With BLYP, we obtain for rhombohedral GeSi$_{3}$ in R3m, rhombohedral (remark: doubtful: it includes the strain energy of another functional's geometry) a formation energy from the elements of 0.0 eV per atom.

With HSE06+D3(BJ), we obtain for the (100) surface of Cd4ZnS3Se2 in Imm2 (4.1 Å film) a theoretical E$_{gap}$ of 3.1 eV.